Simulation summary

(101) surface of α-cristobalite SiO2 with 4.9 Q³ silanols per nm², reaction Zn-O-H* + InMe3 → Zn-O-InMe2* + CH4 (next cycle's ligand exchange; following O-H* + ZnMe2 → O-ZnMe* + CH4 and then O-ZnMe* + H2O → O-Zn(OH)* + CH4; the grafted Zn is bonded to one O and one OH of the surface), simulation box cross-sectional area: 1.63 nm2 by r²SCAN+rVV10 (remark: other bonds change too) → ZPE contribution to ΔE_rxn (separated products relative to separated reactants) 0.06 eV
hydroxylated hexagonal La2O3(0001) (10.0 OH nm⁻²), reaction O-H* + TiCl4 → O-TiCl3* + HCl (first ligand exchange), slab model with a 1.20 nm² lateral cell by r²SCAN+rVV10 → ZPE(separated products) − ZPE(separated reactants) -0.11 eV
non-crystalline ZrF4, ligand transfer F* + Hhfac → hfac* + HF, which hands hfac to a top Zr atom (originally bonded to 6 F), periodic surface cell, 1.39 nm² in area by r²SCAN+rVV10 (remark: one site of one small amorphous model; other bonds change too) → ZPVE correction to ΔE_rxn (separated products relative to separated reactants) -0.09 eV
Si(111) with a single hydrogen atom chemisorbed on each first-layer silicon atom, etch step (*Si)GeH2Cl + H(g) → *Si• + GeH3Cl(g) (H• breaking the last Ge-Si back bond, from the Ge side), simulation box with 1.15 nm² in-plane area by r²SCAN+rVV10 → ΔE_ZPE (separated reactants → separated products) 0.18 eV
fluorinated wurtzite ZnO(10-10), with 11.9 F per nm², ligand transfer F* + Al(CH3)2(OCH3) → OCH3* + AlF(CH3)2, which hands OCH3 to a top Zn atom (originally bonded to 4 F and 1 O), 1.34 nm² cell by r²SCAN+rVV10 (remark: other bonds change too; the surface is metastable, as it has a lower form) → ZPVE correction to ΔE_rxn (separated products relative to separated reactants) -0.01 eV
amorphous Si3N4 with 4.3 NH2 and 4.3 NH per nm², etch step (*N)2SiF2 + HF(g) + HF(g) → (*N)SiF3 + *NH + HF(g) (HF breaking the Si-N back bond, with a second HF as the proton's relay; once the site has reacted with 1 HF), at the Si that starts bonded to F at 1.59, F at 1.61, N at 1.73 and N at 1.75 Å, whose 1.73 Å bond breaks, 1.16 nm² cell by r²SCAN+rVV10 (remark: its edge-sharing tetrahedra may be unusually reactive; one patch of a glass that a learned potential made; one site of one small amorphous model; the surface is metastable, as it has a lower form) → ΔE_ZPE (separated reactants → separated products) 0.13 eV
β-phase Ga2O3(010) surface after hydroxylation, with areal densities of 5.8 nm⁻² for terminal OH and 5.8 nm⁻² for bridging OH, reaction O-H* + Ga(NEt2)3 → O-Ga(NEt2)2* + HNEt2 (first ligand exchange), slab model with a 1.37 nm² lateral cell by r²SCAN+rVV10 (remark: other bonds change too) → ZPE(separated products) − ZPE(separated reactants) 0.03 eV
amorphous sp²-bonded BN, reaction B-N + HCl → B-Cl + H-N of one molecule with one B-N bond, at one 1.46 Å bond picked as typical, with the attacked B bonded to 3 N, and the leaving N to 3 B at angles of 121° and 129° to the bond by r²SCAN+rVV10 (remark: the glass is a bond-switching model; the molecule splits at another bond first) → ZPE correction to ΔE_rxn (relative to the separated gas molecule and glass) 0.19 eV
Si0.5Ge0.5(100)-(2×1) with its dimer atoms each bearing one F, etch step (*Ge)(*GeF)(*Si)SiF + F(g) → (*Ge)(*GeF)SiF2 + *Si• (F• breaking the Si-Si back bond), one Si at the site coordinated before the step to F at 1.59 Å, Si at 2.36 Å and Ge at 2.39 and 2.47 Å, 1.22 nm² simulation cell by r²SCAN+rVV10 (remark: a structure isn't fully relaxed; its electronic state is in doubt; one random arrangement of the alloy) → ΔE_ZPE for the reaction, from isolated reactants to product 0.05 eV